Calculated properties

GaPS2Se2 [C2, no. 5]; r2SCAN+D3(BJ); m_e* 0.71 m_0
AlScN2 [R3m, no. 160]; GLLB-SC (remark: doubtful); m_e* 1.64 m_0
AgYS2 [P2/m, no. 10]; LDA; m_e* 0.50 m_0
Mg4K2Cs2SbAs3 [I4mm, no. 107]; r2SCAN; m_e* 0.19 m_0